BiAgSe₂ (P-42₁m) by DFT (LDA) -> calculated minimum vertical band gap 0.363 eV
YOI (P4/nmm), at the lattice parameters of PuOI by HISS -> calculated minimum vertical band gap 4.992 eV
C₄I₂F₆Te (C2/c) by rVV10 -> calculated minimum vertical band gap 1.869 eV
RaMgSbH (P3m1) by DFT-HSE06 -> calculated minimum vertical band gap 2.659 eV, hole effective mass (harmonic mean over directions) 0.429 m0
Na₂Se (Cmcm), at the lattice parameters of Ag₂Se by DFT-r2SCAN -> calculated minimum vertical band gap 2.331 eV
Rb₂TeCl₄Br₂ (I4/mmm), +0.8% strain applied along the [110] axis by RS-DDH -> calculated minimum vertical band gap 4.235 eV
6H-Ba₄Ta₂O₉ (P6₃/m), 8 GPa by DFT-HSE06 -> calculated minimum vertical band gap 5.379 eV
alpha-Zn₃P₂ (P4₂/nmc), +1.2% strain applied along the [001] axis by DFT-PBEsol -> calculated minimum vertical band gap 0.234 eV; vs expt.: unstrained Zn3P2 (P42/nmc): band gap 1.5 eV